First-principles data

According to DFT-HSE06, a S-for-N substitution (site 2 of 2) in monoclinic Ti₂HfMg₃N₆ (space group C2/m) (1 out of 18) (remark: doubtful: it includes the strain energy of another functional's geometry) has a substitution energy E_sub of 1.8 eV.